PBEsol predicts that the band of the symmetric Mo-Cl stretch of Cl bonded to Mo (one mode per cell) at the reacting site before the step O-MoCl4* + H2S → O-MoCl3(SH)* + HCl (earlier: MoCl5 binds at O-H and loses Cl as HCl) on α-cristobalite SiO2(101) with a single-silanol density of 4.9 nm⁻² (1.6 nm² cell) (remark: not checked against measurements) has an IR band intensity per simulation cell (electric field along the surface normal) of 23 km/mol.